First-principles data

Within HSE06, Ni₂TeY₂ (P6̄m2) is found to have a volume of 22 Å3/atom.
Within LDA, AlAu₂Mg (P6₃/mmc) is found to have a volume of 17 Å3/atom.